Relaxed structures from a DFT study of Na on Zn's site at the Zn core of the 30° Shockley partial in ZnTe (F-43m)

They can include metastable forms and reference structures, such as a clean host or a free molecule. Learned potentials proposed many of the starting structures, and made any amorphous part.

The defect in the dipole's cell (NaTe288Zn287, charge -3), relaxed in r2SCAN:
576
Lattice="23.1802 -21.2111 1.0321 21.8721 21.2111 -1.1864 0 0 17.2967" pbc="T T T"
Te 11.875 10.12 -0.57
Zn 29.394 11.07 -0.537
Te 29.389 13.697 -0.494
Te 16.932 6.583 -0.391
Te 24.458 6.613 -0.365
Zn 19.431 7.466 -0.356
Zn 26.945 7.509 -0.431
Te 19.415 10.119 -0.38
Te 26.911 10.153 -0.441
Zn 14.384 11 -0.447
Zn 21.914 11.01 -0.378
Te 14.412 13.66 -0.426
Zn 16.922 14.537 -0.353
Zn 24.424 14.56 -0.383
Zn 24.534 3.965 -0.289
Te 21.926 13.659 -0.347
Te 24.465 17.205 -0.303
Zn 19.494 18.088 -0.247
Zn 29.735 0.478 -0.092
Zn 14.734 0.344 -0.004
Zn 19.898 -3.1 0.097
Zn 27.441 -3.089 0.131
Te 17.422 -3.987 0.166
Te 32.606 -3.883 0.274
Te 15.004 -7.521 0.355
Zn 32.57 -6.544 0.361
Zn 12.473 -3.081 0.354
Zn 10.017 -6.631 0.59
Te 10 -4.023 0.643
Zn 35.175 -2.973 0.687
Te 40.164 -4.024 0.769
Zn 5.092 -3.088 0.814
Te 42.83 -0.466 0.924
Te 5.189 -0.439 0.935
Te 35.188 -0.371 1.011
Zn 40.353 0.43 0.996
Zn 2.744 0.459 1.04
Te 40.543 3.082 1.206
Zn 5.515 3.979 1.281
Zn 35.575 4.068 1.38
Te 35.668 6.698 1.422
Te 33.155 3.168 1.543
Zn 8.107 7.479 1.481
Te 10.689 2.977 1.564
Zn 30.662 7.583 1.595
Te 30.645 10.211 1.611
Zn 13.172 3.904 1.716
Te 13.152 6.577 1.67
Te 28.196 6.637 1.723
Te 15.651 10.117 1.724
Zn 25.664 11.03 1.733
Zn 28.156 14.583 1.686
Zn 28.258 3.988 1.801
Te 20.705 6.6 1.815
Zn 15.655 7.457 1.756
Zn 23.2 7.485 1.8
Te 23.17 10.134 1.781
Zn 18.155 10.999 1.779
Te 18.177 13.652 1.807
Te 25.663 13.674 1.768
Zn 20.679 14.545 1.821
Te 18.288 3.068 1.872
Te 25.783 3.082 1.879
Zn 20.777 3.949 1.892
Te 20.734 17.194 1.901
Zn 23.236 18.103 1.872
Te 30.991 -0.417 2.034
Zn 11.171 0.303 1.982
Zn 25.939 0.435 2.026
Te 23.47 -0.46 2.072
Zn 18.501 0.425 2.088
Zn 23.653 -3.103 2.249
Te 16.05 -0.473 2.163
Te 26.155 -18.101 2.292
Zn 21.163 -17.225 2.328
Te 21.165 -3.985 2.269
Te 28.711 -3.984 2.319
Zn 16.166 -3.11 2.334
Zn 31.193 -3.014 2.335
Te 21.243 -14.575 2.4
Te 28.754 -14.572 2.405
Zn 23.745 -13.688 2.378
Te 23.769 -11.037 2.397
Zn 26.274 -10.157 2.413
Zn 18.772 -10.149 2.437
Te 18.745 -7.509 2.411
Te 26.261 -7.508 2.374
Zn 21.233 -6.628 2.359
Zn 28.768 -6.628 2.423
Zn 16.283 -13.665 2.491
Te 31.303 -11.06 2.5
Te 16.283 -11.028 2.519
Te 33.822 -7.495 2.548
Zn 13.753 -6.652 2.533
Te 13.714 -4.032 2.484
Zn 33.809 -10.165 2.605
Zn 11.279 -10.155 2.684
Te 11.265 -7.529 2.725
Zn 36.336 -6.632 2.758
Te 36.388 -3.981 2.848
Zn 8.808 -3.099 2.849
Zn 38.913 -3.127 2.938
Te 6.306 -3.996 2.95
Te 8.863 -0.473 3.085
Te 39.086 -0.475 3.135
Zn 44.078 0.447 3.093
Zn 6.442 0.484 3.091
Te 1.489 -0.452 3.185
Zn 36.593 0.388 3.153
Te 6.777 3.113 3.447
Zn 39.289 3.976 3.375
Na 33.279 0.845 3.482
Te 36.812 3.072 3.486
Zn 9.366 3.928 3.638
Zn 34.413 7.558 3.602
Zn 31.945 4.132 3.652
Te 9.353 6.597 3.668
Te 31.905 6.749 3.746
Zn 11.873 7.453 3.813
Te 11.88 10.13 3.758
Zn 29.395 11.07 3.792
Te 29.389 13.698 3.834
Te 14.509 3.051 3.934
Te 29.507 3.095 3.937
Te 16.936 6.593 3.935
Zn 26.95 7.504 3.896
Te 19.416 10.124 3.945
Te 26.913 10.15 3.886
Zn 14.388 11.005 3.876
Zn 21.915 11.013 3.946
Te 14.416 13.663 3.889
Zn 24.423 14.563 3.941
Zn 29.579 0.411 4.042
Zn 16.999 3.937 4.017
Zn 24.539 3.96 4.042
Te 24.461 6.61 3.962
Zn 19.435 7.472 3.971
Te 21.925 13.662 3.976
Zn 16.925 14.538 3.97
Te 24.462 17.207 4.017
Te 22.054 3.075 4.07
Zn 19.498 18.09 4.075
Te 27.13 -0.468 4.221
Zn 22.237 0.431 4.234
Te 12.356 -0.497 4.311
Te 19.769 -0.46 4.263
Zn 14.79 0.423 4.315
Te 24.916 -3.99 4.431
Zn 19.903 -3.103 4.425
Zn 27.417 -3.102 4.447
Te 22.402 -18.113 4.479
Zn 24.915 -17.216 4.462
Te 24.995 -14.564 4.536
Te 22.489 -7.513 4.527
Zn 24.987 -6.634 4.525
Te 17.431 -3.995 4.497
Te 17.503 -14.584 4.637
Zn 19.994 -13.694 4.57
Zn 27.514 -13.689 4.569
Te 20.014 -11.045 4.594
Te 27.539 -11.031 4.581
Zn 22.51 -10.16 4.559
Te 30.061 -7.493 4.601
Zn 17.487 -6.632 4.579
Te 32.58 -3.887 4.56
Zn 12.456 -3.107 4.636
Zn 15.029 -10.159 4.696
Zn 30.058 -10.159 4.655
Te 15.009 -7.529 4.686
Zn 32.568 -6.551 4.678
Te 12.534 -11.02 4.83
Zn 10.021 -6.648 4.91
Te 10.003 -4.032 4.982
Zn 35.124 -3.053 5.013
Te 40.172 -4.024 5.089
Zn 5.091 -3.09 5.132
Te 42.83 -0.464 5.24
Te 5.191 -0.441 5.242
Zn 40.356 0.439 5.296
Te 35.309 -0.424 5.411
Zn 10.047 0.304 5.407
Zn 2.742 0.46 5.354
Te 40.533 3.088 5.52
Zn 5.529 3.975 5.621
Zn 35.608 4.019 5.674
Te 35.658 6.663 5.738
Te 10.586 2.97 5.807
Te 33.121 3.23 5.846
Zn 8.115 7.463 5.839
Zn 30.658 7.582 5.924
Te 30.646 10.211 5.941
Zn 13.136 3.822 6.049
Te 13.127 6.525 5.995
Te 15.642 10.101 6.047
Zn 28.147 14.577 6.014
Zn 28.29 3.966 6.112
Te 20.708 6.601 6.139
Te 28.2 6.623 6.051
Zn 15.63 7.433 6.081
Zn 23.202 7.485 6.124
Te 23.168 10.133 6.105
Zn 18.146 10.992 6.103
Zn 25.662 11.027 6.057
Te 18.173 13.647 6.132
Te 25.656 13.669 6.092
Zn 20.676 14.544 6.145
Te 30.829 -0.453 6.238
Te 18.296 3.069 6.202
Te 25.801 3.083 6.211
Zn 20.782 3.95 6.22
Te 20.733 17.195 6.226
Zn 23.238 18.104 6.197
Te 23.479 -0.458 6.421
Zn 18.506 0.424 6.408
Zn 25.952 0.438 6.395
Te 16.055 -0.466 6.481
Te 26.163 -18.102 6.615
Zn 21.155 -17.224 6.647
Te 21.165 -3.986 6.6
Te 28.716 -3.977 6.636
Zn 16.155 -3.108 6.646
Zn 23.652 -3.102 6.579
Zn 31.22 -3.041 6.647
Te 21.241 -14.575 6.721
Te 28.759 -14.576 6.737
Zn 23.743 -13.687 6.7
Te 23.768 -11.036 6.721
Zn 26.274 -10.155 6.735
Te 18.744 -7.515 6.74
Te 26.262 -7.506 6.696
Zn 21.231 -6.63 6.687
Zn 28.769 -6.622 6.74
Zn 16.272 -13.682 6.813
Te 31.305 -11.07 6.837
Te 16.28 -11.042 6.845
Zn 18.768 -10.156 6.763
Zn 13.75 -6.634 6.848
Te 13.7 -4.015 6.801
Zn 33.806 -10.161 6.931
Te 33.822 -7.49 6.871
Zn 33.138 0.711 6.893
Zn 11.279 -10.148 7.009
Te 11.265 -7.523 7.055
Zn 36.344 -6.651 7.079
Te 36.404 -4.001 7.162
Zn 8.767 -3.062 7.153
Te 6.287 -4.008 7.275
Zn 38.926 -3.124 7.257
Zn 6.48 0.396 7.411
Zn 44.078 0.447 7.413
Te 1.493 -0.45 7.506
Te 8.873 -0.507 7.544
Te 39.139 -0.475 7.452
Zn 36.664 0.41 7.59
Zn 39.292 3.976 7.699
Te 6.761 3.06 7.783
Te 36.814 3.079 7.814
Zn 34.419 7.552 7.916
Zn 9.351 3.797 7.983
Te 9.361 6.516 8.01
Zn 31.968 4.109 8.08
Te 31.915 6.733 8.065
Zn 11.861 7.44 8.13
Te 11.876 10.12 8.078
Zn 29.396 11.067 8.12
Zn 26.952 7.503 8.216
Te 26.913 10.149 8.21
Zn 14.386 10.996 8.198
Te 14.415 13.655 8.217
Te 29.389 13.695 8.159
Te 14.492 3.012 8.262
Te 29.538 3.074 8.268
Zn 16.972 3.925 8.332
Te 16.931 6.584 8.255
Te 24.462 6.611 8.288
Zn 19.43 7.468 8.291
Te 19.414 10.121 8.267
Zn 21.913 11.013 8.269
Te 21.923 13.662 8.3
Zn 16.923 14.536 8.295
Zn 24.421 14.563 8.265
Te 24.461 17.207 8.344
Te 22.058 3.076 8.396
Zn 24.543 3.962 8.363
Zn 19.496 18.089 8.4
Te 12.339 -0.551 8.507
Zn 29.718 0.397 8.478
Te 19.762 -0.457 8.594
Te 27.22 -0.453 8.565
Zn 14.735 0.344 8.644
Zn 22.23 0.431 8.568
Te 22.399 -18.112 8.797
Zn 24.913 -17.216 8.779
Zn 24.996 -6.627 8.849
Te 17.423 -3.988 8.818
Te 24.932 -3.981 8.755
Zn 19.898 -3.101 8.751
Zn 27.433 -3.091 8.771
Te 24.993 -14.562 8.858
Zn 19.998 -13.692 8.893
Zn 27.509 -13.681 8.89
Te 20.019 -11.043 8.918
Te 27.54 -11.022 8.904
Zn 22.515 -10.156 8.884
Te 22.498 -7.509 8.852
Te 30.067 -7.474 8.921
Zn 17.484 -6.626 8.903
Te 32.604 -3.863 8.88
Te 17.507 -14.583 8.959
Zn 15.029 -10.155 9.016
Zn 30.057 -10.139 8.974
Te 15.004 -7.523 9.004
Zn 32.575 -6.533 8.999
Zn 12.473 -3.081 9.003
Te 12.537 -11.025 9.149
Zn 10.016 -6.631 9.24
Zn 33.235 0.714 9.242
Te 10 -4.023 9.293
Zn 35.169 -3.091 9.334
Te 40.166 -4.023 9.418
Zn 5.089 -3.087 9.461
Te 42.839 -0.465 9.571
Te 5.183 -0.438 9.581
Zn 40.366 0.435 9.636
Zn 2.736 0.46 9.684
Te 35.527 -0.497 9.787
Te 40.54 3.087 9.844
Zn 5.512 3.979 9.928
Zn 35.64 4.057 9.997
Te 35.673 6.688 10.062
Zn 8.106 7.48 10.129
Te 10.688 2.977 10.213
Te 33.187 3.215 10.219
Zn 30.671 7.568 10.245
Te 13.152 6.577 10.318
Te 30.65 10.198 10.266
Zn 28.154 14.585 10.335
Zn 13.171 3.904 10.364
Zn 28.286 3.973 10.408
Te 28.205 6.625 10.371
Zn 15.655 7.456 10.403
Zn 23.198 7.488 10.446
Te 15.651 10.117 10.372
Te 23.168 10.136 10.428
Zn 18.154 11 10.426
Zn 25.663 11.031 10.379
Te 25.661 13.675 10.415
Te 18.287 3.07 10.521
Te 25.805 3.082 10.531
Zn 20.775 3.951 10.54
Te 20.704 6.602 10.462
Te 18.176 13.652 10.456
Zn 20.678 14.546 10.469
Zn 23.235 18.105 10.521
Te 31.11 -0.365 10.641
Zn 11.169 0.303 10.629
Te 20.732 17.195 10.551
Te 23.502 -0.454 10.742
Zn 18.498 0.426 10.741
Zn 25.979 0.436 10.707
Te 16.049 -0.473 10.814
Te 26.152 -18.1 10.938
Te 21.173 -3.98 10.921
Zn 23.663 -3.098 10.902
Zn 21.163 -17.222 10.971
Te 21.246 -14.571 11.046
Zn 23.749 -13.682 11.025
Te 23.776 -11.029 11.045
Te 26.278 -7.49 11.021
Zn 21.237 -6.624 11.009
Te 28.752 -3.947 10.956
Zn 16.165 -3.11 10.984
Zn 31.25 -2.987 10.962
Te 28.754 -14.571 11.053
Zn 16.289 -13.668 11.135
Te 31.302 -11.058 11.149
Zn 18.774 -10.149 11.085
Zn 26.282 -10.144 11.061
Te 18.749 -7.508 11.06
Zn 28.789 -6.601 11.065
Te 13.714 -4.034 11.133
Te 16.286 -11.031 11.167
Te 33.822 -7.491 11.192
Zn 13.753 -6.654 11.182
Zn 11.281 -10.159 11.33
Zn 33.808 -10.164 11.251
Te 11.265 -7.533 11.373
Zn 36.348 -6.669 11.416
Te 36.408 -4.02 11.508
Zn 8.806 -3.098 11.497
Te 6.304 -3.995 11.598
Zn 38.929 -3.129 11.595
Te 8.859 -0.472 11.732
Zn 44.079 0.45 11.745
Zn 6.439 0.485 11.737
Te 1.489 -0.45 11.834
Te 39.17 -0.477 11.819
Zn 36.723 0.475 11.919
Zn 39.333 3.993 12.03
Te 6.775 3.114 12.094
Te 36.848 3.117 12.143
Zn 34.425 7.551 12.244
Zn 9.365 3.927 12.286
Te 9.352 6.596 12.316
Zn 31.944 4.083 12.365
Te 31.924 6.713 12.395
Te 11.88 10.13 12.405
Zn 29.395 11.068 12.438
Zn 11.873 7.452 12.46
Zn 26.95 7.504 12.535
Te 26.913 10.149 12.531
Zn 14.39 10.995 12.53
Te 29.389 13.696 12.481
Te 14.506 3.051 12.582
Te 29.513 3.112 12.598
Te 16.934 6.594 12.584
Te 24.46 6.613 12.608
Zn 19.433 7.473 12.618
Te 19.414 10.125 12.592
Zn 21.913 11.015 12.593
Te 14.42 13.652 12.553
Te 21.924 13.663 12.624
Zn 16.928 14.533 12.623
Zn 24.422 14.564 12.588
Zn 29.75 0.468 12.743
Te 22.056 3.077 12.715
Zn 16.997 3.939 12.664
Zn 24.539 3.965 12.68
Te 24.461 17.208 12.665
Zn 19.503 18.087 12.73
Te 19.774 -0.457 12.912
Te 27.27 -0.442 12.877
Zn 22.243 0.433 12.886
Te 12.353 -0.498 12.958
Zn 14.786 0.423 12.962
Te 22.401 -18.109 13.124
Zn 24.915 -17.214 13.108
Te 17.434 -3.994 13.145
Te 24.95 -3.969 13.078
Zn 19.906 -3.1 13.074
Zn 27.456 -3.087 13.093
Te 24.997 -14.56 13.184
Zn 20.008 -13.682 13.218
Zn 27.515 -13.685 13.217
Te 20.025 -11.034 13.242
Te 27.542 -11.025 13.23
Zn 22.521 -10.148 13.207
Te 22.505 -7.5 13.175
Te 30.066 -7.483 13.248
Zn 17.489 -6.631 13.226
Zn 25.005 -6.617 13.171
Te 32.584 -3.883 13.21
Te 17.517 -14.57 13.286
Zn 15.031 -10.161 13.342
Zn 30.06 -10.153 13.303
Te 15.01 -7.531 13.333
Zn 32.575 -6.556 13.329
Zn 12.454 -3.108 13.284
Te 12.536 -11.026 13.476
Zn 10.02 -6.649 13.557
Te 10.001 -4.033 13.629
Te 40.175 -4.027 13.749
Zn 35.124 -3.117 13.658
Zn 5.09 -3.088 13.78
Te 42.857 -0.468 13.908
Te 5.191 -0.439 13.891
Te 35.416 -0.462 14.041
Zn 40.395 0.443 13.989
Zn 2.743 0.461 14.003
Zn 10.045 0.304 14.054
Te 40.551 3.094 14.182
Zn 5.528 3.975 14.269
Zn 35.693 4.052 14.349
Te 35.671 6.685 14.393
Zn 33.199 0.722 14.531
Te 10.585 2.97 14.454
Zn 8.115 7.463 14.487
Te 33.177 3.286 14.562
Te 13.126 6.525 14.643
Zn 30.667 7.574 14.567
Te 30.649 10.203 14.584
Zn 13.135 3.823 14.698
Te 28.199 6.636 14.696
Zn 15.63 7.431 14.732
Te 15.643 10.098 14.701
Zn 25.661 11.027 14.702
Te 25.656 13.669 14.738
Zn 28.146 14.579 14.659
Te 18.293 3.07 14.847
Zn 28.261 3.989 14.758
Te 20.706 6.603 14.785
Zn 23.199 7.487 14.769
Te 23.167 10.135 14.751
Zn 18.147 10.989 14.754
Te 18.176 13.644 14.783
Zn 20.678 14.541 14.796
Zn 23.241 18.102 14.848
Te 25.791 3.082 14.852
Zn 20.779 3.953 14.863
Te 20.737 17.191 14.879
Te 30.964 -0.435 15.009
Zn 25.997 0.437 15.025
Te 16.05 -0.466 15.126
Te 23.513 -0.451 15.057
Zn 18.5 0.425 15.05
Te 21.176 -3.979 15.245
Zn 23.665 -3.095 15.223
Te 26.162 -18.1 15.263
Zn 21.171 -17.218 15.301
Zn 23.751 -13.679 15.349
Te 26.275 -7.491 15.345
Zn 21.239 -6.623 15.333
Te 28.749 -3.952 15.291
Zn 16.153 -3.108 15.293
Te 21.249 -14.568 15.372
Te 28.759 -14.575 15.384
Te 23.776 -11.027 15.369
Zn 18.775 -10.149 15.411
Zn 26.282 -10.144 15.384
Te 18.75 -7.508 15.387
Zn 28.785 -6.608 15.393
Te 13.698 -4.015 15.448
Zn 31.282 -3.089 15.354
Zn 16.291 -13.669 15.465
Te 31.305 -11.069 15.484
Te 16.286 -11.033 15.494
Te 33.82 -7.491 15.523
Zn 13.75 -6.635 15.495
Zn 33.806 -10.162 15.579
Zn 11.28 -10.15 15.654
Te 11.265 -7.524 15.701
Zn 36.341 -6.649 15.736
Te 36.392 -3.996 15.829
Zn 8.767 -3.062 15.801
Te 6.287 -4.007 15.922
Zn 38.917 -3.125 15.91
Te 39.114 -0.471 16.115
Zn 6.481 0.396 16.059
Zn 44.094 0.447 16.079
Te 1.505 -0.452 16.161
Te 8.874 -0.507 16.191
Zn 36.649 0.439 16.315
Te 6.761 3.061 16.431
Zn 39.314 3.989 16.36
Te 36.836 3.106 16.499
Zn 9.352 3.797 16.631
Zn 34.42 7.557 16.579
Te 9.362 6.516 16.657
Te 31.915 6.731 16.715
Zn 31.918 4.109 16.79
Zn 11.862 7.44 16.779
Te 14.492 3.012 16.91
Te 29.494 3.111 16.924
Te 22.051 3.077 17.038
Zn 16.972 3.924 16.98
Te 12.338 -0.551 17.155
Te 19.758 -0.457 17.23
Te 27.251 -0.444 17.204
Zn 22.226 0.432 17.192
Zn 24.917 -17.215 17.431
Te 24.938 -3.974 17.401
Te 22.406 -18.112 17.452
Te 24.994 -14.562 17.508
Zn 20.005 -13.686 17.543
Zn 27.51 -13.682 17.539
Zn 22.518 -10.152 17.531
Te 22.501 -7.504 17.499
Zn 17.484 -6.625 17.549
Zn 25 -6.622 17.497
Te 17.515 -14.573 17.614
Te 20.023 -11.037 17.567
Te 27.539 -11.024 17.553
Zn 30.055 -10.143 17.623
Te 30.062 -7.481 17.574
Zn 15.028 -10.153 17.665
Te 12.534 -11.021 17.797
